{"compound": "rhombohedral InAl3AsSb3", "space_group": "R3m", "system": "with the lattice vectors of GaAl3AsSb3", "method": "GGA-PBE", "average nearest-neighbor distance [angstrom]": 2.599, "In-site bond length averaged over the 4 nearest neighbours [angstrom]": 2.752}
{"compound": "tetragonal Sr2TiRuO6", "space_group": "I4/m", "system": "-0.5% (001) biaxial strain", "method": "GGA-PBE", "a [angstrom]": 5.545, "c lattice constant [angstrom]": 7.948, "calculated density [g cm⁻³]": 5.709, "average nearest-neighbor distance [angstrom]": 2.104, "shortest O–X distance (X in the first shell) [angstrom]": 1.958, "distance from O to its farthest first-shell neighbor [angstrom]": 1.995}
{"compound": "RuCuAl4", "space_group": "P21/m", "system": "-3% uniaxial strain along [001]", "method": "PET-MAD-S 1.6 (machine-learned potential)", "strain energy per atom [meV per atom]": 6.240, "stress along the uniaxial loading direction (positive for tension) [GPa]": -3.747}
{"compound": "monoclinic Mg2GeSiN4", "space_group": "P21", "method": "HSE06@PBE", "calculated direct band gap [eV]": 5.166}